Compound & Space group & Case & observed & Theory & Remark & Result \\
\hline
ordered Sc$_{0.5}$Ga$_{0.5}$N & P2/m, No. 10 & lattice fixed to that of ScInN$_{2}$ & - & GGA-PBEsol & - & harmonic mean of the directional hole effective masses 0.657 mₑ \\
cubic Rb$_{2}$TeI$_{6}$ & - & - & - & GGA-PBE & - & calculated minimum direct energy gap 1.655 eV \\
Cs$_{2}$AgCoF$_{6}$ & Fm$\bar{3}$m, No. 225 & - & - & GGA-PBE & - & DOS within ~0.2 eV of E$_{F}$ 0.938 states/eV per atom; spin polarization ratio near the Fermi energy -73.37 %; highest spin magnetic moment among all atomic sites 2.834 Bohr magnetons \\
rock-salt LiCl & Fm$\bar{3}$m, No. 225 & uniaxial [001] strain of -1.6% & - & GGA-PBEsol & - & strain energy per atom 0.841 meV/atom; tension-positive uniaxial stress -0.946 GPa \\
Sc$_{5}$Al$_{2}$P$_{7}$ & C2/m, No. 12 & -2% equibiaxial strain in (010) & - & r²SCAN & - & largest P–ligand distance in the first coordination shell 2.663 angstrom; out-of-plane strain ε$_{⊥}$ for the (010) orientation 0.887 % \\
BaCaTi$_{2}$O$_{6}$ & Imm2, No. 44 & - & - & GGA-PBEsol & doubtful & harmonic mean of the directional hole effective masses 1.401 mₑ \\
Hf$_{2}$MoS$_{3}$Te$_{3}$ & Cm, No. 8 & - & - & rev-vdW-DF2 & - & unit-cell parameter a 18.68 angstrom; length of lattice vector b 3.582 angstrom; lattice constant c 6.385 angstrom; ρ 7.243 g/cm3; mean nearest-neighbor separation 2.591 angstrom; ∠(a, c) of the conventional cell 90.35 deg \\
HfTa$_{3}$O$_{8}$ & Pmmm, No. 47 & uniaxial [010] strain of -1.5% & - & GGA-PBE & - & DOS within ~0.4 eV of E$_{F}$ 0.403 states/eV per atom \\
Ag$_{5}$PS$_{4}$I$_{2}$ & Amm2, No. 38 & (001) in-plane biaxial strain of +2%, no out-of-plane cell relaxation & - & GGA-PBEsol & without LO-TO splitting & maximum zone-center phonon frequency (no LO-TO splitting) 480 1/cm \\
ScNbSn$_{2}$ & Pmn2$_{1}$, No. 31 & - & - & PET-OMat-S (machine-learned potential) & - & ΔE$_{f}$ -0.20 eV per atom \\
tetragonal PbTiO3 & P4mm & - & formation enthalpy = -286.5 kcal/mol (distorted CaTiO3 type, 298 K) & GGA-PBE & - & ΔE$_{f}$ -2.32 eV per atom \\
CoPbH3 & Cmcm & at 4 GPa & - & rVV10 & - & calculated electronic band gap 0.00 eV \\
Bi$_{2}$SeTe$_{2}$ & - & two-dimensional crystal & - & GGA-PBEsol & doubtful & E$_{vac}$ − E$_{CBM}$ 4.84 eV \\
spinel MnGa$_{2}$O$_{4}$ & - & uniaxial [110] strain of -1.5% & - & GGA-PBEsol & - & net magnetization 0.00 μB/atom \\
chalcopyrite CdGeAs$_{2}$ & - & - & melting point = 938 K (chalcopyrite) & GGA-PBEsol & - & T$_{m}$ 692.1 K \\
PtAu & P-6m2 & +1% uniaxial strain along [0001] & - & r²SCAN & - & average lateral strain -0.290 % \\
ordered WS$_{1.5}$Se$_{0.5}$ & P3m1, No. 156 & - & - & LDA & - & average volume per atom 17.7 Å³ per atom \\
ZrSi$_{4}$C$_{3}$Ge$_{2}$ & P3m1, No. 156 & - & - & GGA-PBE & - & average volume per atom 14.4 Å³ per atom \\
ordered MgS0.25Se0.25Te0.5 & P-42m & - & - & LDA & - & ΔE$_{f}$ -1.03 eV per atom \\
La2FeScO6 & P4/mmm & at 10 GPa & - & HSE & doubtful & highest spin magnetic moment among all atomic sites 2.554 Bohr magnetons \\
Pb$_{3}$ZrTi$_{2}$O$_{9}$ & P4mm, No. 99 & -3% equibiaxial strain in (001) & - & GGA-PBE & - & calculated electronic band gap 1.57 eV \\
CdZn3S2Se2 & Cmm2 & +1.6% biaxial strain in the (100) plane & - & GGA-PBEsol & - & m$_{e}$* 0.11 mₑ \\
YLu$_{2}$Fe$_{3}$O$_{9}$ & Cmc2$_{1}$, No. 36 & - & - & PBE+U & - & highest spin magnetic moment among all atomic sites 4.260 Bohr magnetons \\
SnCSi$_{2}$Te$_{8}$ & P3m1, No. 156 & - & - & rev-vdW-DF2 & - & DOS within ~0.4 eV of E$_{F}$ 0.780 states/eV per atom \\
ReFe$_{2}$Si & Fm$\bar{3}$m, No. 225 & - & - & SevenNet-0 (machine-learned potential) & - & bulk modulus K 301 GPa \\
TaWSe$_{4}$ & - & two-dimensional crystal & - & LDA & - & DOS within ~0.2 eV of E$_{F}$ 0.550 states/eV per atom \\
Mg$_2$Sb$_4$SiSn & I$\bar{4}$ & - & - & SevenNet-0 (machine-learned potential) & - & polycrystalline shear modulus in the Voigt-Reuss-Hill approximation 9.99 GPa; Hill Young's modulus E$_{H}$ 27.69 GPa; C11 50.88 GPa; C12 39.90 GPa; C13 33.68 GPa; C33 48.99 GPa \\
SnPt$_{2}$Sb$_{2}$Te$_{6}$ & R3m, No. 160 & -2% equibiaxial strain in (0001) & - & rev-vdW-DF2 & - & average volume per atom 27.3 Å³ per atom \\
ordered PbS$_{0.5}$Se$_{0.5}$ & - & two-dimensional crystal & - & GGA-PBEsol & - & ΔE$_{f}$ -0.43 eV per atom \\
PtCuGa$_{6}$ & P$\bar{6}$m2, No. 187 & - & - & PET-OMat-S (machine-learned potential) & without LO-TO splitting & maximum zone-center phonon frequency (no LO-TO splitting) 179 1/cm \\
perovskite KNiF$_{3}$ & - & +1.5% equibiaxial strain in (001) & unstrained KNiF3 (cubic perovskite, Pm-3m): band gap = 6.2 eV (approximate value) & HSE & - & calculated electronic band gap 6.14 eV \\
AgCu2Sn & F-43m & - & - & SevenNet-0 (machine-learned potential) & - & ΔE$_{f}$ 0.11 eV per atom \\